Crystal; Space group; Functional; Density of states within about 0.4 eV of the Fermi level [states/eV per atom]
AgNi6S8; R-3, No. 148; LDA; 0.587